First-principles data

Compound & System & Functional & Remark & Result \\
\hline
diffusion of subsurface N toward the Si-terminated PtSi(011) surface & cell axes b < a < c, 1.3 N per nm², starting at the favoured site 2.37–4.73 Å deep and ending at the favoured site ≤ 2.37 Å deep & BEEF-vdW + harmonic transition-state theory on rescaled rev-vdW-DF2 geometries and vibrations & not checked against measurements & log₁₀[k(200 °C)/s⁻¹] 4.0; log₁₀[k(300 °C)/s⁻¹] 5.6; log₁₀[k(400 °C)/s⁻¹] 6.7 \\
outward diffusion of H at the Ru(10-10) surface & the most weakly bound atom of an adsorbed layer of 14.4 H atoms/nm² (10 per cell), with the others left on the surface, from its most stable site up to 2.15 Å deep to that on the surface, no tunneling & BEEF-vdW + harmonic transition-state theory on rescaled rev-vdW-DF2 geometries and vibrations & not checked against measurements; the saddle leads to a state with another adatom moved & log₁₀[k(200 °C)/s⁻¹] 8.5; log₁₀[k(300 °C)/s⁻¹] 9.3; log₁₀[k(400 °C)/s⁻¹] 9.9 \\
a-C:H with 36 at.% H (modeled as C96H54) & reaction C=C + NH3 → C(NH2)-CH of one molecule with one C=C bond, typical C=C site, d = 1.32 Å, attacked C bonded to 3 C, opposite C bonded to 3 C at 116° and 126° to the C=C bond & transition-state theory on r2SCAN+rVV10 & not checked against measurements; the glass is a bond-switching model; may be several orders of magnitude too high; no tunnelling or back reaction & common logarithm of the rate constant in s⁻¹ at T = 25 °C, given a molecule neighboring the bond -47.3; log10 of the number of reactions per bond per second at 25 °C when equilibrated with the gas at 1 bar -47.4 \\
inward diffusion of N at the Rh(100) surface & the most weakly bound atom of an adsorbed layer of 10.4 N atoms/nm² (6 per cell), with the others left on the surface, from its most stable site on the surface to that up to 2.15 Å deep & BEEF-vdW + harmonic transition-state theory on rescaled rev-vdW-DF2 geometries and vibrations & not checked against measurements; metastable, as a structure with two adatoms bonded lies lower; a lower route may have been missed & log₁₀[k(200 °C)/s⁻¹] 5.8; log₁₀[k(300 °C)/s⁻¹] 7.0; log₁₀[k(400 °C)/s⁻¹] 7.9 \\